Calculated properties

amorphous In-Ga-Zn oxide (In:Ga:Zn = 3:1:1), O atom (bonded to 3 In and 1 Zn; 2.87 Å from the defect) at an O vacancy (charge +2; the missing O was bonded to 3 In and 1 Zn; nearest metals In at 2.5 Å, In at 2.6 Å, Zn at 2.7 Å, In at 2.9 Å and In at 3.4 Å); LAK on r²SCAN geometries (remark: such values missed their lab check; a learned potential made the glass); nuclear quadrupole coupling constant C_Q of ¹⁷O: 1.39 MHz
non-crystalline In–Ga–Zn oxide with [In]:[Ga]:[Zn] = 2:1:3, O atom (bonded to 2 In, 1 Ga and 1 Zn; to 2 In and 1 Zn without the defect; 2.82 Å from the defect) at interstitial H (charge -1; as a hydroxyl; nearest metals Zn at 2.3 Å, In at 2.5 Å, Zn at 2.6 Å, In at 2.8 Å and In at 2.8 Å); r²SCAN (remark: such values missed their lab check; a learned potential made the glass; it may ionize in a larger cell; metals trap two of the electrons, and in HSE06 such forms are almost never as stable as charge +1); nuclear quadrupole coupling constant C_Q of ¹⁷O: -2.28 MHz; electric field gradient asymmetry parameter: 0.37
amorphous InZnO_x (In/Zn = 1/1), O atom (bonded to 1 In and 3 Zn; 3.14 Å from the defect) at an O vacancy with one H 3.6 Å away (charge -1; as H on metal; the missing O was bonded to 1 In and 3 Zn; the metals nearest to the vacant site are In at 2.0 Å, Zn at 2.1 Å, In at 2.4 Å, In at 2.6 Å and Zn at 3.1 Å); LAK on r²SCAN geometries (remark: such values missed their lab check; a learned potential made the glass; it may ionize in a larger cell; metals trap two of the electrons, and in HSE06 such forms are almost never as stable as charge +1); nuclear quadrupole coupling constant C_Q of ¹⁷O: -2.79 MHz
amorphous In-Ga-Zn oxide (In:Ga:Zn = 3:2:1), O atom (bonded to 2 In, 1 Ga and 1 Zn; 3.51 Å from the defect) at an O vacancy holding one H (charge -1; as H on metal; the missing O was bonded to 1 In and 2 Ga; nearest metals Ga at 1.8 Å, In at 2.4 Å, Ga at 2.8 Å, In at 3.4 Å and Ga at 3.5 Å); r²SCAN (remark: such values missed their lab check; a learned potential made the glass; it may ionize in a larger cell; metals trap two of the electrons, and in HSE06 such forms are almost never as stable as charge +1); nuclear quadrupole coupling constant C_Q of ¹⁷O: 2.42 MHz; electric field gradient asymmetry parameter: 0.82
amorphous In-Zn oxide (In:Zn = 1:5), O atom (bonded to 1 In and 3 Zn at 1.96 to 2.23 Å), defect-free, quenched sample 3; r²SCAN (remark: such values missed their lab check; a learned potential made the glass); nuclear quadrupole coupling constant C_Q of ¹⁷O: -2.82 MHz; electric field gradient asymmetry parameter: 0.55
non-crystalline In–Ga–Zn oxide with [In]:[Ga]:[Zn] = 2:3:1, O atom (bonded to 2 In, 1 Ga and 1 Zn at 1.84 to 2.48 Å), quenched sample no. 7, free of defects; HSE06 on r²SCAN geometries (remark: such values missed their lab check; a learned potential made the glass); nuclear quadrupole coupling constant C_Q of ¹⁷O: -2.06 MHz
amorphous InGaO_x (In/Ga = 1/1), O atom (bonded to 3 Ga; 3.07 Å from the defect) at an O vacancy (charge +2; the missing O was bonded to 3 Ga; nearest metals Ga at 2.2 Å, Ga at 2.2 Å, Ga at 2.8 Å, Ga at 2.9 Å and Ga at 3.5 Å); LAK on r²SCAN geometries (remark: such values missed their lab check; a learned potential made the glass); nuclear quadrupole coupling constant C_Q of ¹⁷O: 5.86 MHz
amorphous InZnO_x (In/Zn = 5/1), O atom (bonded to 3 In; 3.49 Å from the defect) at interstitial H (charge -1; as H on metal; nearest metals In at 1.9 Å, In at 1.9 Å, In at 2.3 Å, In at 3.0 Å and Zn at 3.6 Å); r²SCAN (remark: such values missed their lab check; a learned potential made the glass; usually not the lowest form at this charge); nuclear quadrupole coupling constant C_Q of ¹⁷O: 5.23 MHz; electric field gradient asymmetry parameter: 0.33